Calculated properties

1. Si3GeSn2 [I-4m2]: PET-OMat-S (machine-learned potential) formation energy 0.14 eV/atom
2. MgHf2C [P6_3/mmc]: r²SCAN formation energy -0.56 eV/atom